N2OZr2 in C2/m, monoclinic by HSE06 => calculated density 5.157 g/cc, nearest-neighbor distance averaged over all atoms 2.085 Å, cell parameter a 11.34 Å, unit-cell parameter b 3.924 Å, cell length c 7.716 Å, ∠(a, c) of the conventional cell 121.9 deg